DFT results

Q: What does MACE-MPA-0 (machine-learned potential) give for the sodium indium oxide NaInO2 [R-3m]?
A: The formation energy is -1.54 eV/atom.

Q: What does MACE-MPA-0 (machine-learned potential) give for the cadmium magnesium oxide CdMg3O4 [P4mm] (remark: doubtful: it includes the strain energy of another functional's geometry)?
A: The formation energy is -1.94 eV/atom.

Q: What does vdW-DF-cx give for the magnesium zinc oxide MgZnO2 [P3m1]?
A: The formation energy is -2.18 eV/atom.

Task: estimate the MS2 result for the aluminum tantalum oxide AlTaO4 [I41/a] (remark: doubtful: it includes the strain energy of another functional's geometry).
Answer: formation energy -3.04 eV/atom

Task: estimate the PBEsol result for SnGeSeTe [Pmm2].
Answer: formation energy -0.21 eV/atom

Task: estimate the PBE result for PbGeI4 [C2/m].
Answer: formation energy -0.43 eV/atom

Q: What does MACE-MPA-0 (machine-learned potential) give for HgHfCO [P3m1]?
A: The formation energy is -0.64 eV/atom.

Task: estimate the AM05 result for the rubidium sodium sulfide RbNa5S6 [Amm2].
Answer: formation energy -0.86 eV/atom

Q: What does PBEsol give for In2PAs [Pm] (56% unlike-species pairs, Pm ordering)?
A: The formation energy is -0.21 eV/atom.

Task: estimate the PET-OMat-S (machine-learned potential) result for B2 RuSi.
Answer: formation energy -0.62 eV/atom
Experiment gives RuSi (phase not stated) a formation enthalpy of -67 kJ/mol (298 K).

Task: estimate the PET-OMat-S (machine-learned potential) result for Cd2SbBr [R-3m].
Answer: formation energy -0.28 eV/atom

Task: estimate the optB88-vdW result for ZrTiWSi6 [P2].
Answer: formation energy -0.31 eV/atom